Hf1 S1 Te1 (Pm) was studied in r2SCAN+D3(BJ), where its lattice constant a equals 6.524 Å, its lattice constant b equals 3.788 Å, its lattice constant c equals 13.13 Å, its density equals 6.922 g/cm³, its mean distance to the nearest neighbour equals 2.645 Å and its β of the conventional cell equals 90.46 °.
Au2Zn2In (I4/mmm) was studied in r2SCAN, where its lattice constant a equals 3.731 Å and its lattice constant c equals 13.18 Å.
Within PBEsol, Br6 Ir1 K2 (C2/m) is found to have a lattice constant a of 12.25 Å, a lattice constant b of 7.226 Å and a lattice constant c of 7.370 Å.
Nb substituting for Zr in Hf2ZrS2Se4 (P-3m1) (1 in 4) was studied in r2SCAN+D3(BJ), where its lattice constant a equals 3.702 Å, its lattice constant c equals 18.27 Å, its mean distance from the doped site to its 6 nearest neighbours equals 2.624 Å and its change in volume per atom equals -1.208 %.
Within r2SCAN, the I(Se) defect (next to 6 Pb) in Pb3 S3 Se2 Sn2 (Cm) (1/6 substitution) (remark: doubtful: the cells may differ in a second way, such as a distortion that only some of them made, so their differences needn't come from the stated change) is found to have a lattice constant a of 7.481 Å, a lattice constant b of 4.181 Å, a lattice constant c of 17.90 Å and a change in volume per atom of 3.335 %.
The Ta(U) defect in Ag1 Ba3 S6 U1 (R-3c) (1/4 substitution) was studied in PBEsol, where its lattice constant a equals 12.02 Å, its lattice constant c equals 13.67 Å, its mean distance from the doped site to its 6 nearest neighbours equals 2.460 Å and its change in volume per atom equals -1.419 %.
Ca2 Rh2 Zn1 (C2/c) was studied in r2SCAN, where its lattice constant a equals 9.786 Å, its lattice constant b equals 5.558 Å, its lattice constant c equals 7.683 Å, its density equals 5.741 g/cm³, its mean distance to the nearest neighbour equals 2.691 Å and its β of the conventional cell equals 103.4 °.
The Te(Se) defect in Mg1 Pb1 S1 Se1 (P2/m) (1/8 substitution) was studied in r2SCAN, where its lattice constant a equals 7.008 Å, its lattice constant b equals 4.037 Å, its lattice constant c equals 7.166 Å, its mean distance from the doped site to its 6 nearest neighbours equals 2.996 Å and its change in volume per atom equals 1.822 %.
Cd1 Hg1 Mg1 S3 (Cm) was studied in r2SCAN, where its lattice constant a equals 21.38 Å, its lattice constant b equals 4.130 Å and its lattice constant c equals 6.707 Å.
Within r2SCAN, Al1 Ge1 Pt4 Sc2 (Amm2) is found to have a lattice constant a of 7.172 Å, a lattice constant b of 3.528 Å, a lattice constant c of 10.44 Å, a density of 12.20 g/cm³, a mean distance to the nearest neighbour of 2.615 Å and a shortest distance between two atoms of 2.523 Å.
The Hf(Ta) defect (8-fold site) in Nb1 Ta2 W4 (Cm) (1/8 substitution) was studied in r2SCAN, where its lattice constant a equals 4.592 Å, its lattice constant b equals 3.205 Å, its lattice constant c equals 16.11 Å, its mean distance from the doped site to its 8 nearest neighbours equals 2.812 Å and its change in volume per atom equals 0.535 %.
Rh5Ni4 (I4/mmm) was studied in PBEsol, where its lattice constant a equals 7.793 Å, its lattice constant c equals 3.634 Å, its density equals 11.28 g/cm³, its mean distance to the nearest neighbour equals 2.568 Å and its shortest distance between two atoms equals 2.567 Å.
Within r2SCAN, Au3 Sb2 Sn2 (C2/m) is found to have a lattice constant a of 12.89 Å, a lattice constant b of 4.409 Å and a lattice constant c of 7.215 Å.
Sn substituting for Ca in rock-salt CaO (Fm-3m) (1 in 16) was studied in r2SCAN, where its lattice constant a equals 4.817 Å, its mean distance from the doped site to its 6 nearest neighbours equals 2.493 Å and its change in volume per atom equals 1.401 %.
Ag2 Ba1 In2 (Cmme) was studied in r2SCAN, where its lattice constant a equals 6.803 Å, its lattice constant b equals 6.843 Å and its lattice constant c equals 11.61 Å.
O substituting for N (site 4 of 5) in In3Ga3N5As (Cm) (1 in 15) was studied in r2SCAN, where its lattice constant a equals 13.37 Å, its lattice constant b equals 3.369 Å, its lattice constant c equals 8.316 Å, its mean distance from the doped site to its 4 nearest neighbours equals 2.303 Å and its change in volume per atom equals -0.119 %.